First-principles data

We ran PBEsol0 on ordered NaCl<sub>0.8</sub>Br<sub>0.2</sub> in R-3m (under biaxial strain of -2.25% in the (0001) plane) and found that its calculated E<sub>g</sub> (direct) is 6.077 eV.
When In<sub>2</sub>AuNi in C2/m is calculated with DFT-PBEsol, the average volume per atom is 19 A^3/atom.